Calculations on gaseous CFBr2I⁻ (doublet, anion of: dibromofluoroiodomethane) with ωB97X-D3(BJ) yield a bond angle ∠(F–C–I) of 106 °. With ωB97X-D3(BJ), we obtain for gaseous CF2BrI (name: bromodifluoroiodomethane) a bond angle ∠(F–C–I) of 110 °.